{"formula": "AuCu3", "sg": "P63/mmc, no. 194", "case": "Ag incorporated on the Cu sublattice, 1 of 18 replaced", "xc": "SevenNet-0 (machine-learned potential)", "substitution energy [eV]": 0.3}
{"formula": "VMoSb4", "sg": "Cm, no. 8", "case": "Nb incorporated on the Mo sublattice, 1 of 6 replaced", "xc": "r²SCAN", "substitution energy [eV]": -0.9}
{"formula": "CaBiO2I", "sg": "Cmcm", "case": "S substituting for O, 1 in 12", "xc": "r2SCAN+D3(BJ)-ATM", "substitution energy [eV]": 3.1}
{"formula": "W2S3Te", "case": "Bi substituting for W (next to 5 S and 1 Te) in a sheet, 1 in 12", "xc": "PBEsol", "substitution energy [eV]": 4.7}
{"formula": "Pt12AuSb3", "sg": "P4/mmm, no. 123", "case": "Zn incorporated on the Pt sublattice (site 1 of 5), 1 of 24 replaced", "xc": "SG4", "remark": "doubtful: it includes the strain energy of another functional's geometry", "substitution energy [eV]": -0.9}
{"formula": "ZrV4Mo", "sg": "F-43m, no. 216", "case": "Nb incorporated on the vanadium sublattice, 1 of 16 replaced", "xc": "r²SCAN", "substitution energy [eV]": 0.2}
{"formula": "LiGaSi2O6 clinopyroxene", "sg": "C2/c, no. 15", "case": "Bi incorporated on the Si sublattice, 1 of 8 replaced", "xc": "HSE06", "substitution energy [eV]": 8.1}
{"formula": "Zn3In2Ge3N8", "sg": "Pm, no. 6", "case": "O incorporated on the N sublattice (site 2 of 8), 1 of 16 replaced", "xc": "PBEsol", "substitution energy [eV]": -1.1}
{"formula": "Sc3SnN2", "sg": "P63/mmc, no. 194", "case": "C incorporated on the N sublattice, 1 of 12 replaced", "xc": "LDA", "remark": "doubtful: it includes the strain energy of another functional's geometry", "substitution energy [eV]": 3.4}
{"formula": "Sr2RhPtN", "sg": "P4/mmm, no. 123", "case": "C incorporated on the N sublattice, 1 of 6 replaced", "xc": "PBEsol", "substitution energy [eV]": 2.0}
{"formula": "Au2AgIn2Sn", "sg": "P-4m2, no. 115", "case": "Ni incorporated on the Au sublattice, 1 of 8 replaced", "xc": "r2SCAN+rVV10", "substitution energy [eV]": 0.2}
{"formula": "TaWSi4", "sg": "C2/m, no. 12", "case": "Sb incorporated on the Si sublattice (next to 5 Si, 4 Ta and 1 W), 1 of 24 replaced", "xc": "r2SCAN+SOC", "substitution energy [eV]": 1.8}
{"formula": "rutile germanium oxide", "case": "Mg incorporated on the Ge sublattice, 1 of 8 replaced", "xc": "PET-OMat-S+D3(BJ) (machine-learned potential)", "substitution energy [eV]": 1.7}
{"formula": "TiTa5", "sg": "P21/m, no. 11", "case": "Mo incorporated on the Ti sublattice, 1 of 4 replaced", "xc": "PET-OMat-S (machine-learned potential)", "substitution energy [eV]": -0.5}
{"formula": "Ta2Zn3Al3", "sg": "Pmmm, no. 47", "case": "Ag incorporated on the Zn sublattice (next to 4 Al, 4 Ta and 4 Zn), 1 of 12 replaced", "xc": "r²SCAN", "substitution energy [eV]": 0.3}
{"formula": "MgBi4O8", "sg": "P1, no. 1", "case": "Se incorporated on the Bi sublattice (site 3 of 4), 1 of 8 replaced", "xc": "r2SCAN+D3(BJ)-ATM", "substitution energy [eV]": 0.8}
{"formula": "epsilon-tantalum mononitride", "sg": "P-62m, no. 189", "case": "Ce incorporated on the Ta sublattice (3-fold site), 1 of 18 replaced", "xc": "HSE06", "substitution energy [eV]": 1.0}
{"formula": "2H-SnS2", "sg": "P-3m1", "case": "Br substituting for S, 1 in 18", "xc": "LDA", "remark": "doubtful: it includes the strain energy of another functional's geometry", "substitution energy [eV]": -0.1}
{"formula": "Ag2GaAlO4", "sg": "I-4, no. 82", "case": "Zn incorporated on the Ga sublattice, 1 of 4 replaced", "xc": "LDA", "remark": "doubtful: it includes the strain energy of another functional's geometry", "substitution energy [eV]": 2.3}
{"formula": "Hf3CuGa3", "sg": "C2/m, no. 12", "case": "Ta incorporated on the Hf sublattice (9-fold site), 1 of 18 replaced", "xc": "HSE06", "substitution energy [eV]": 0.8}
{"formula": "β-B3Si", "case": "vanadium incorporated on the Si sublattice (site 1 of 2), 1 of 8 replaced", "xc": "r2SCAN+rVV10", "substitution energy [eV]": 2.4}
{"formula": "Cs2NbClI5", "sg": "I4mm, no. 107", "case": "Te incorporated on the Cl sublattice, 1 of 4 replaced", "xc": "PET-MAD-S 1.6 (machine-learned potential)", "substitution energy [eV]": 1.5}
{"formula": "rock-salt yttrium mononitride", "sg": "Fm-3m, no. 225", "case": "Si incorporated on the N sublattice, 1 of 27 replaced", "xc": "PET-OMat-S (machine-learned potential)", "substitution energy [eV]": 5.7}
{"formula": "FeIr7", "sg": "I4/mmm, no. 139", "case": "Mn incorporated on the Fe sublattice, 1 of 4 replaced", "xc": "PET-OMat-S (machine-learned potential)", "substitution energy [eV]": -0.6}